Computed values

[DFT (PBE)] HfTiZrNbO8 in P2: mean bond length at the Hf site for 6-fold coordination = 2.086 Å, mean bond length at the Ti site for 6-fold coordination = 2.031 Å
[DFT (PBE)] Hf1 O6 Sr2 Zr1 in C2/m, no. 12: mean bond length at the Hf site for 6-fold coordination = 2.100 Å, mean bond length at the Zr site for 6-fold coordination = 2.103 Å
[PBE+D3(BJ)] HfZrV2S8 in C2/m: mean bond length at the Hf site for 6-fold coordination = 2.505 Å, mean bond length at the Zr site for 6-fold coordination = 2.523 Å
[r2SCAN meta-GGA] Hf1 O5 W1 in Pm, no. 6: mean bond length at the Hf site for 6-fold coordination = 2.076 Å
[DFT-LDA] Hf1 O10 W2 Zr1 in P1, no. 1: mean bond length at the Hf site for 6-fold coordination = 2.083 Å
[DFT (PBEsol)] Ge1 Hf1 O8 Ti1 Zr1 in Pm, no. 6: mean bond length at the Hf site for 6-fold coordination = 2.072 Å, mean bond length at the Ge site for 6-fold coordination = 1.943 Å
[DFT (PBE)] C1 Hf1 N4 Nb3 Zr1 in Imm2, no. 44: mean bond length at the Hf site for 6-fold coordination = 2.237 Å
[DFT-LDA] Ge1 Hf1 O8 Si1 Sn1 in P-1, no. 2: mean bond length at the Hf site for 6-fold coordination = 2.041 Å